{"formula": "tantalum pentoxide", "sg": "Pmmn", "case": "(100) in-plane biaxial strain of -1%", "xc": "r²SCAN+D3(BJ)", "remark": "doubtful: the cell's symmetry or starting geometry may have kept it from a lower structure", "hole effective mass mh* harmonically averaged over directions [m_0]": 2.169}
{"formula": "Tl2SnCl6", "sg": "Fm-3m", "xc": "r2SCAN", "remark": "doubtful", "hole effective mass mh* harmonically averaged over directions [m_0]": 1.584}
{"formula": "ordered BaZr0.5Ti0.5O3", "sg": "P4/mmm", "case": "-1.5% [110] uniaxial strain", "xc": "optB88-vdW", "remark": "doubtful", "hole effective mass mh* harmonically averaged over directions [m_0]": 1.207}
{"formula": "BaTi2O5", "sg": "C2", "xc": "r2SCAN", "hole effective mass mh* harmonically averaged over directions [m_0]": 2.843}